Crystal & Symmetry & System & Functional & Remark & Result \\
\hline
chalcopyrite CdP$_2$Si & - & +1% biaxial strain in the (100) plane & PBEsol & without LO-TO splitting & top zone-centre optical mode 469 cm-1 \\
Rh3NiGa2 & P-3m1 & - & PET-OMat-S (machine-learned potential) & - & single-crystal elastic constant C44 70.18 GPa; polycrystalline Poisson's ratio ν (Hill average) 0.326; longitudinal sound velocity v$_l$ (polycrystalline) 5.357 km/s; S-wave velocity of the polycrystalline material 2.721 km/s; Debye temperature from elastic constants 381.1 K \\
tetragonal CuPt & P4/nmm & - & r2SCAN+SOC & - & V/N 13.4 Å³/atom \\
monoclinic B$_4$HfZr$_3$ & Cm & - & optB86b-vdW & - & density of states within about 0.4 eV of the Fermi energy 0.633 states/eV per atom \\
rhombohedral B$_2$CaO$_6$Ti & R$\bar{3}$c & - & HISS+SOC & - & V/N 10.4 Å³/atom \\
Ta4NbW & C2/m & +0.8% biaxial strain in the (010) plane & r²SCAN & - & longest Nb–X distance (X = first-shell neighbor) 2.848 Å; relative change in the (010) interplanar spacing -0.798 % \\
La4Hg3Ga & R-3m & - & PET-OMAD-S (machine-learned potential) & without LO-TO splitting & top zone-centre optical mode 117 cm-1 \\
monoclinic Pb$_2$Rb$_2$Se$_4$Sr & C2/m & - & HSE06 & without LO-TO splitting & top zone-centre optical mode 180 cm-1 \\